DFT results

clean (100)-oriented TiN surface, reaction SiH2I2 → SiH2I* + I* at a full inhibitor layer of aniline (bound by aniline → C6H6N* + ½ H2; 4.5 per nm²), supercell area 1.78 nm², p<sub>gas</sub> = 10 Pa / transition-state theory on optB88-vdW//r2SCAN+rVV10 (remark: not checked against measurements; from a constrained structure, not a true saddle; the product can fall back, so it assumes a further step that takes 1 s; the top may be a constrained point on the way into the layer; with estimated vibrations) / log10 of net reaction events per site per second at 250 °C, disregarding competing reactions -16.9 / log10 of net reaction events per site per second at 400 °C, disregarding competing reactions -16.0 / log10 of net reaction events per site per second at 550 °C, disregarding competing reactions -15.4
amorphous SiO<sub>2</sub> with 4.1×10¹⁴ OH/cm², SiCl4 adsorbed, slab cell with a surface area of 1.45 nm² / transition-state theory on ωB97M-V//r2SCAN+rVV10 (remark: not checked against measurements; one patch of a glass that a learned potential made; the reference surface relaxed to a lower form; the slab has a lower form) / Arrhenius activation energy of molecular desorption at 250 °C 0.51 eV / log10[k<sub>des</sub>,mol (s⁻¹)] at 150 °C 9.7 / log10[k<sub>des</sub>,mol (s⁻¹)] at 250 °C 10.9 / log10[k<sub>des</sub>,mol (s⁻¹)] at 350 °C 11.6 / log10[k<sub>des</sub>,mol (s⁻¹)] at 450 °C 12.2
gaseous Mo(CO)3(PMe3), name: tricarbonyl(trimethylphosphine)molybdenum / ωB97M-V//ωB97X-D3(BJ) / Mo(5s) character of the attached electron's orbital at the anion's equilibrium geometry 22 % / C(2p) character of the attached electron's orbital at the anion's equilibrium geometry 21 % / Mo(4d) character of the attached electron's orbital at the anion's equilibrium geometry 20 % / C(2s) character of the attached electron's orbital at the anion's equilibrium geometry 7 % / O(2p) character of the attached electron's orbital at the anion's equilibrium geometry 6 % / P(3p) character of the attached electron's orbital at the anion's equilibrium geometry 6 %
aqueous equilibrium [WO3(OH)]⁻ + C6H6O2 ⇌ [WO2(C6H4O2)(OH)(H2O)]⁻, ligand, in any protonation state: catecholate / ωB97M-V/SMD//B3LYP-D4 with 12 explicit outer waters (remark: not checked against measurements, and ωB97M-V/SMD's mean absolute error on binding constants is 1.8 log units) / decadic logarithm of K<sub>eq</sub> at 25 °C 7.3 / standard reaction free energy ΔG° at 25 °C -41.5 kJ mol⁻¹
gas-phase dissociative ionization e⁻ + nPr → C2H4 + CH3⁺ + 2 e⁻, parent molecule: propyl radical / r2SCAN-D4//ωB97X-D3(BJ) (remark: not checked against measurements) / thermochemical threshold at 0 K 11.22 eV
Cl interstitial in amorphous In<sub>2</sub>O<sub>3</sub>, E<sub>F</sub> at the CBM, referenced to ½Cl<sub>2</sub> / HSE06 hybrid DFT (remark: a learned potential made the glass; not checked against measurements) / site-to-site variation (standard deviation) of ΔH<sub>f</sub> for the defect with charge -1 0.44 eV
aqueous cleavage of the Y-O bond of Y(OH)2(H2O)-OSi(OH)3 (a cluster model of a silicate of Y) by acid hydrolysis with H3O⁺, hydrolytic pathway, 1 M etchant, 3 added explicit waters / ωB97M-V/SMD//B3LYP-D4 (remark: this method missed its lab check; includes the metal's uptake of water; the metal may hold too few waters; forms with a further bridge, which can be much lower, were left out) / ΔG of the reactant complex vs. separated reactants (25 °C) -92.4 kJ mol⁻¹ / ΔG(separated reactants → TS) at 25 °C for Y–O rupture -53.6 kJ mol⁻¹ / free energy of the product complex with respect to the isolated reactants at 25 °C -65.9 kJ mol⁻¹
ZnInGaO4 (R3m), Er on Ga's site, ordered model, neutral, 1e20 defects/cm³, 300 K, relaxation-time approximation / PBEsol (partly with r2SCAN force constants) + T-matrix and Boltzmann transport (remark: the same calculation in r2SCAN missed its lab check; the real, disordered material conducts heat much less well) / phonon frequency at 50% thermal conductivity accumulation 1.3 THz / phonon mean-free-path threshold below which 50% of heat conduction occurs 220 nm
α-germanium monotelluride, yttrium-for-germanium substitution / r2SCAN+rVV10 with HSE06 band edges + a hydrogenic model with r2SCAN's band mass (remark: spin-orbit coupling matters here, and is left out; this method missed its lab check) / charge-state transition level (+1/0) referenced to the VBM 0.72 eV / donor ionization energy (+1/0) 0.00 eV
Co at the Σ5 (310)[001] symmetric tilt grain boundary in fcc Rh, substituting for Rh, 4.38 solute atoms per nm² / r2SCAN + Landauer transport (remark: this method missed its lab check on pure metals' clean boundaries; the solute changed the boundary's structure; the functionals differ widely on the added resistance; what a magnetic solute adds depends strongly on the functional; may not be converged) / RA_↑ 1.12 fΩ m² / spin-down specific resistance 1.09 fΩ m²
SiFN(CH<sub>3</sub>)<sub>2</sub>_ads → SiN(CH<sub>3</sub>)<sub>2</sub>_ads + F_ads on silicon-terminated TaSi<sub>2</sub>(10-12) / r2SCAN+rVV10//rev-vdW-DF2 (remark: the same calculation in rev-vdW-DF2 missed its lab check) / activation energy from the adsorbed reactant 1.11 eV
amorphous HfO<sub>2</sub> with 6.7×10¹⁴ OH/cm², reaction O-H* + Ru(EtCp)(NC4H4) → O-Ru(EtCp)* + pyrrole (Ru(EtCp)(NC4H4) = (ethylcyclopentadienyl)(pyrrolyl)ruthenium), supercell area 1.19 nm², p<sub>gas</sub> = 10 Pa / transition-state theory on HSE06-D3(BJ)//r2SCAN+rVV10 (remark: r2SCAN+rVV10 missed its lab check on sticking probabilities; one patch of a glass that a learned potential made) / log10 of net reaction events per site per second at 150 °C, disregarding competing reactions -11.6 / log10 of net reaction events per site per second at 250 °C, disregarding competing reactions -6.3 / log10 of net reaction events per site per second at 350 °C, disregarding competing reactions -3.1 / log10 of net reaction events per site per second at 450 °C, disregarding competing reactions -1.6